First-principles data

| compound | system | theory | Wiberg bond order between the central In and the leaving As | IAO atomic charge at the In centre [e] | IAO charge q(As) of the leaving atom [e] |
|---|---|---|---|---|---|
| second TS of hydrolytic In–As bond scission by H2O in aqueous In(OH)2(H2O)-AsH2 (a molecular model of InAs) | 2 further explicit waters, in pure water, hydrolysis; at this point: In-As breaks | ωB97M-V/SMD//B3LYP-D4 | 0.16 | 1.53 | 0.17 |